Formula & Symmetry & Case & Method & Remark & ΔE$_{f}$ [eV] \\
\hline
Al2AsSb & Pmc21 & neutral As vacancy, 64-atom cell, from the pure elements & MACE-MPA-0 (machine-learned potential) & - & 3.14 \\
rhombohedral SrY$_{2}$Al$_{9}$ & R$\bar{3}$m & neutral yttrium self-interstitial, 48-atom supercell, referenced to the pure elements & LDA & doubtful: it includes the strain energy of another functional's geometry & 2.21 \\
monoclinic NaIn$_{2}$GaI$_{4}$ & P2/m & neutral vacancy on the sodium sublattice, 32-atom supercell, referenced to the pure elements & PET-OMat-S (machine-learned potential) & - & 1.93 \\
tetragonal Ni$_{9}$Si$_{2}$Sb & P4/mmm & neutral antimony on the silicon site, 48-atom supercell, referenced to the pure elements & PBEsol & - & 1.68 \\